Computed values

LiMn2I6 (P-31m) | r²SCAN+U+rVV10 | calculated energy gap including spin-orbit interaction: 0.00 eV
monoclinic Ti₄Nb₂In₃ (C2/m) | r²SCAN | principal EFG component Vzz at the Nb site: 4.12 ×10²¹ V/m² | EFG asymmetry (Nb): 0.97 | size of the Nb NMR quadrupolar coupling CQ: 31.8 MHz | highest Nb NQR frequency: 4.88 MHz
tetragonal Ca₂AgAu₄Si₃ (P4̄m2) | r²SCAN | mean Bader effective charge QB of Ca: 1.47 e | mean Bader effective charge QB of Ag: -0.04 e | mean Bader effective charge QB of Au: -1.05 e | mean Bader effective charge QB of Si: 0.44 e
MgRuSn (Fdd2), 99Ru Mössbauer spectrum | r²SCAN | Ru isomer shift δ (vs. Ru metal): -0.72 mm/s | signed quadrupole coupling constant (QCC) of Ru: -0.37 mm/s | principal EFG component Vzz at the Ru site: -4.76 ×10²¹ V/m² | EFG asymmetry (Ru): 0.88
orthorhombic RbGaTe (Cmcm) | HSE06 | calculated bandgap energy: 0.00 eV
monoclinic Cs₃Tl₃CuBr₈ (C2/m) | r²SCAN+rVV10 shifted to the HSE06 gap | n∞: 1.83 | ion-clamped dielectric constant: 3.36 | real part of the complex refractive index at 589 nm: 1.90 | birefringence Δn at long wavelengths: 0.094 | birefringence at a wavelength of 589 nm: 0.136 | direct absorption onset at α = 1 μm⁻¹: 2.07 eV
BaYAuSi3 (Fmmm) | r²SCAN | bare plasma frequency ωpl: 2.87 eV | square root of the mean-square Fermi velocity: 4.26 ×10⁵ m/s | resistivity–mean free path product (ρλ): 26.3 ×10⁻¹⁶ Ω m² | lowest free-carrier plasma energy: 2.56 eV | highest plasma frequency ωp in any direction: 3.05 eV | product of bulk resistivity and mean free path (ρ0λ) along the optimal axis: 23.7 ×10⁻¹⁶ Ω m²
rhombohedral Nb₃V₈Pt (R3m) | r²SCAN | C11: 299 GPa | C12: 148 GPa | C13: 151 GPa | C33: 303 GPa | C44: 66.8 GPa | C14: 0.3 GPa